DFT results

Q: What does PET-OMat-S (machine-learned potential) give for Co3Pt2Ni2 (space group I4/mmm)?
A: The E_form is 0.0 eV atom⁻¹.

Q: What does PBEsol give for cadmium incorporated on the lead sublattice in Ga4PbSi (space group No. 160) (1-in-4 replacement)?
A: The unit-cell edge length a is 3.840 angstrom, the lattice constant c is 28.77 angstrom, the average nearest-neighbor distance at the 7-coordinate dopant site is 2.949 angstrom and the relative variation of the volume per atom is -1.664 %.

Task: estimate the r²SCAN result for selenium incorporated on the sulfur sublattice in RbLaS2 (space group No. 166) (1-in-14 replacement).
Answer: unit-cell edge length a 4.328 angstrom, lattice constant c 23.04 angstrom, average nearest-neighbor distance at the 3-coordinate dopant site 3.029 angstrom and relative variation of the volume per atom 0.808 %

Q: What does LDA give for Pt3Ni5Si8 (space group No. 6)?
A: The N(E) within ~0.4 eV of E_F is 0.306 states/eV per atom.

Q: What does PBE give for the (11-20) surface of TiNbCN (space group R3m) (7.7 Å film)?
A: The surface formation energy is 2.9 J/m2.

Task: estimate the PBE+D3 result for cadmium incorporated on the gallium sublattice (next to 1 Ga and 3 S) in Ga2SeS (space group No. 187) (1-in-16 replacement).
Answer: calculated largest energy gap near the Fermi level 0.752 eV and calculated occupied-unoccupied gap 0.000 eV

Q: What does PBEsol give for the (11-20) surface plane of Ca2SbCl (space group No. 156) (9.2 Å thin film)?
A: The average nearest-neighbor distance is 2.810 angstrom, the slab thickness between the outermost nuclei is 7.277 angstrom and the smallest interatomic separation is 2.675 angstrom.

Task: estimate the PBE result for NaLaZrTiO6 (space group No. 10).
Answer: E_form -3.1 eV atom⁻¹

As measured, SiO2 (phase not stated) has a mean surface energy of 0.287 J/m².
Q: What does SevenNet-l3i5 (machine-learned potential) give for the (100) surface plane of silicon dioxide (SiO2) (space group No. 141) (7.1 Å thin film)?
A: The surface formation energy is 1.0 J/m2.

Task: estimate the PET-OMat-S (machine-learned potential) result for Hf3ZrN4 (space group C2/m).
Answer: volume per atom 12 Å^3/atom

Q: What does PW91 give for a (110) film of RuNi (approx. thickness: 9 Å, orientation: {100} (parent cubic basis))?
A: The WF is 4.5 eV.

Q: What does optB88-vdW give for a neutral Se vacancy (site 2 of 4) in Hf3SSe4Te (space group P3m1) (36-atom cell)?
A: The N(E) within ~0.4 eV of E_F is 0.290 states/eV per atom.